Computed values

* Ba2CaB2Se6 (C2/m): DFT-PBEsol energy of formation -1.1 eV/atom